Calculated properties

We ran r²SCAN+D3(BJ)-ATM on bismuth substituting for antimony (BiSb) (site 3 of 3) in trigonal In₂Al₄As₃Sb₃ (space group P3m1, no. 156) (1 in every 12 substituted) and found that its energy of substitution is 0.60 eV.
We ran mTASK on the (010) monoclinic ordered Mg₀.₅Hg₀.₅S surface (space group Cm, no. 8) (9.4 Å thick layer) (remark: doubtful: the cell's symmetry or starting geometry may have kept it from a lower structure) and found that its VBM depth below vacuum is 5.92 eV.
When monoclinic ordered Hf₀.₂Ti₀.₈C (space group C2/m, no. 12) is calculated with r²SCAN, the lattice parameter a is 10.31 Å, the unit-cell edge length b is 3.112 Å, the c-axis length is 7.617 Å, the density ρ is 6.714 g cm⁻³, the mean nearest-neighbour distance is 2.157 Å and the angle between the a and c axes of the conventional cell is 119.5 degrees.
When the (11-20) surface of Ga4NP2As (space group P3m1) (5.6 Å film) is calculated with r²SCAN+D3(BJ)+SOC, the EA is 4.31 eV.
When a neutral Hf vacancy (14-fold site) in Hf6BGe2 (space group P31m) (27-atom cell) is calculated with r²SCAN, the density of states within about 0.4 eV of the Fermi energy is 0.658 states/eV per atom.
When the (110) cubic HfFeRhAl surface (space group F4̄3m, no. 216) (10.8 Å thick layer) is calculated with LDA (remark: doubtful: it includes the strain energy of another functional's geometry), the surface energy per unit area is 2.72 J/m^2.
When silver substituting for palladium (AgPd) in orthorhombic NbPdSi (space group Pnma, no. 62) (1 in every 8 substituted) is calculated with HSE06, the density of states within about 0.4 eV of the Fermi energy is 0.393 states/eV per atom.
When Pb substituting for Si in α-quartz SiO2 (space group P3221) (1 in 9) is calculated with B3PW91, the computed widest gap in the density of states around E_F is 4.692 eV and the computed HOMO-LUMO energy gap ΔE_HL is 4.692 eV. Experimentally, undoped SiO2 (quartz, P3121) has a band gap of 9.0 eV (approximate).
We ran LAK on arsenic substituting for titanium (AsTi) in tetragonal Sn₂TiO₄ (space group P4₂/mbc, no. 135) (1 in every 4 substituted) (remark: doubtful: it includes the strain energy of another functional's geometry) and found that its energy of substitution is 7.44 eV.
When copper substituting for gallium (CuGa) in tetragonal Ga₂S₂Te (space group I4₁md, no. 109) (1 in every 16 substituted) is calculated with PBEsol (remark: doubtful: the moment doesn't fit the electron count, so bands are partly filled on this k-mesh), the net μ_spin per cell is 1.006 Bohr magnetons and the highest spin moment of any atom is 0.213 Bohr magnetons.
We ran TASK on a neutral zinc antisite on the tin site (ZnSn) in tetragonal Zn₂SnSe₄ (space group P4̄2m, no. 111) (28 atoms per supercell) and found that its computed widest gap in the density of states around E_F is 1.530 eV and its computed HOMO-LUMO energy gap ΔE_HL is 0.000 eV.
When triclinic W₂Sn₂TeS₇ (space group P1, no. 1) is calculated with rVV10, the average nearest-neighbor distance for sulfur atoms is 2.422 Å.